Computed values

compound & symmetry & case & method & remark & change in relaxed work of separation per Ca atom (bulk-to-surface segregation energy, negative if embrittling) [eV] & relative shift of the relaxed separation work from the pure-crystal value [%] \\
\hline
copper & Fm$\bar{3}$m, #225 & cleavage along a (100) plane doped with Ca at Cu sites, 3.92 Ca per nm² or 1 per 4 primitive cells of the plane, neutral cell, cut between atomic planes 1.79 Å apart & RPBE on rescaled r²SCAN geometries & the same calculation in r2SCAN missed its lab check & -2.10 & -50.1 \\